According to HSE06 on r2SCAN+rVV10 geometries, perovskite-phase SrTiO3 with 1 titanium substituted for strontium and 1 strontium vacancy for every 8 formula units (most favorable arrangement found, no external stress) (remark: not checked against measurements) has an energy relative to 0.75 perovskite SrTiO3 + 0.375 rutile TiO2 of 284.4 meV per formula unit.